With PBE+D3(BJ), we obtain for Rb6PAs in P-6m2, no. 187 (remark: doubtful) a density of states within about 0.2 eV of the Fermi level of 0.077 states/eV per atom. With GGA-PBEsol, we obtain for LiGaHf2O6 in P4/mmm, no. 123 a density of states within about 0.2 eV of the Fermi level of 0.580 states/eV per atom. Calculations on YInN2 in P4/mmm with RPBE (remark: doubtful) yield a density of states within about 0.2 eV of the Fermi level of 0.040 states/eV per atom. Calculations on Au5Sb in R32 with GGA-PBE yield a density of states within about 0.2 eV of the Fermi level of 0.274 states/eV per atom. Calculations on SmLaRh2Pt2 in Imm2, no. 44 (+3% biaxial strain in (001), no Poisson relaxation) with GGA-PBE yield a density of states within about 0.2 eV of the Fermi level of 1.925 states/eV per atom, a spin polarisation near the Fermi level of 72.14 % and a largest spin moment on one atom of 5.556 μB. Calculations on SnMoS3Se in P3m1 with PBE+D3(BJ) yield a density of states within about 0.2 eV of the Fermi level of 0.293 states/eV per atom. Calculations on hcp Ru (biaxial ε∥ = -2.4%, (10-10) plane) with PW91 yield a density of states within about 0.2 eV of the Fermi level of 0.794 states/eV per atom, a mean Fermi velocity of 6.827 10⁵ m/s, an energy relative to the unstrained cell of 34.47 meV/atom and a mean in-plane stress, positive in tension of -17.63 GPa. With GGA-PBE, we obtain for Ti3CN2 in P-3m1, no. 164 a density of states within about 0.2 eV of the Fermi level of 0.391 states/eV per atom. With DFT-LDA, we obtain for Sn2PbSi in R3m, no. 160 (constrained to the Sn2GeSi lattice) a density of states within about 0.2 eV of the Fermi level of 0.144 states/eV per atom. Calculations on Hf2Zr3N5 in R-3m, no. 166 with r2SCAN meta-GGA yield a density of states within about 0.2 eV of the Fermi level of 0.311 states/eV per atom. Calculations on TiMnPb2Si2 in C2/m, no. 12 with GGA-PBE yield a density of states within about 0.2 eV of the Fermi level of 0.663 states/eV per atom, a spin polarisation near the Fermi level of -26.24 % and a largest spin moment on one atom of 3.731 μB. With GGA-PBEsol, we obtain for Ni2Al5 in R-3m (+1.6% biaxial strain in the (0001) plane) a density of states within about 0.2 eV of the Fermi level of 0.402 states/eV per atom, an energy relative to the unstrained cell of 5.043 meV/atom and a mean in-plane stress, positive in tension of 3.287 GPa.